First-principles data

According to GGA-PBEsol, a neutral Va_Pb center (site 1 of 2) in PbSiC2 (space group P3m1, #156) (pure-element reservoirs, 32-atom supercell) has an E_form of -3.35 eV.
According to PBE+D3(BJ), a Pb_In center in indium gallium sulfide InGaS2 (space group P63mc, #186) (substitution level 1/8) has a substitutional energy of 1.58 eV.